Simulation summary

RuPd15Be16 (Fm-3m)
functional: DFT-r2SCAN
net magnetization: 0.00 μ_B/atom

HfMo2O5 (C2/c)
functional: DFT-r2SCAN
net magnetization: 0.00 μ_B/atom

Mg6Ni3Fe2O12 (C2)
functional: r2SCAN+U
net magnetization: 0.35 μ_B/atom

FeMo3O6 (Iba2)
functional: r2SCAN+U
remark: the magnetic order is undecided
net magnetization: 0.00 μ_B/atom

SrO2 (C2)
functional: DFT-r2SCAN
net magnetization: 0.00 μ_B/atom

NaBaTaReO6 (F-43m)
functional: DFT-r2SCAN
net magnetization: 0.00 μ_B/atom

TiTeF8 (P212121)
functional: r2SCAN+rVV10
net magnetization: 0.00 μ_B/atom

Ni4Pd4Cu (I4/mmm)
functional: DFT-PBEsol
remark: the magnetic order is undecided
net magnetization: 0.40 μ_B/atom

ZrNO4 (P21/m)
functional: r2SCAN+rVV10
net magnetization: 0.00 μ_B/atom

Ti4B2N (P21)
functional: DFT-r2SCAN
net magnetization: 0.00 μ_B/atom

Sc3ZrN (P63/mmc)
functional: DFT-r2SCAN
remark: the magnetic order is undecided
net magnetization: 0.33 μ_B/atom

Mn2SnGe (Pmmn)
functional: DFT-r2SCAN
net magnetization: 1.57 μ_B/atom

CeCoInCl6 (Pnn2)
functional: r2SCAN+U
net magnetization: 0.00 μ_B/atom

TaNi4CuZn2Al2 (R-3m)
functional: DFT-r2SCAN
net magnetization: 0.00 μ_B/atom

VCrRu2 (Fm-3m)
functional: DFT-r2SCAN
remark: the magnetic order is undecided
net magnetization: 0.00 μ_B/atom

Ge3Sb4 (R-3m)
functional: r2SCAN+rVV10
net magnetization: 0.00 μ_B/atom

tetragonal Mn3Ge (I4/mmm)
functional: DFT-r2SCAN
net magnetization: 0.29 μ_B/atom
experimental value: saturation moment per atom 0.23 μB (D0_22, 298 K, composition Mn3.4Ge)

CaSmNiFeO6 (R3)
functional: r2SCAN+U
remark: 4f moments left out
net magnetization: 0.50 μ_B/atom

Cr2ZrSe5 (Cmc21)
functional: r2SCAN+rVV10
net magnetization: 0.75 μ_B/atom

CuCoF3 (C2/m)
functional: r2SCAN+U
net magnetization: 0.00 μ_B/atom

MgPdBi2 (P3m1)
functional: r2SCAN+rVV10
net magnetization: 0.00 μ_B/atom

K2Cu4Co2S5 (I4/mmm)
functional: DFT-PBEsol
remark: the magnetic order is undecided
net magnetization: 0.11 μ_B/atom

IrTeF7 (P21)
functional: r2SCAN+rVV10
net magnetization: 0.00 μ_B/atom

V2AlAs3 (Amm2)
functional: r2SCAN+rVV10
net magnetization: 0.00 μ_B/atom